Simulation summary

Crystal; Case; Theory; Remark; NQCC C_Q for ¹⁷O [MHz]; Electric field gradient asymmetry parameter
amorphous InGaZnO4 of low density (5.53 g/cm³); O atom (bonded to 2 Ga and 1 Zn at 1.83 to 1.94 Å), defect-free, quenched sample 1; r2SCAN; "such values missed their lab check; a learned potential made the glass"; 5.00; 0.67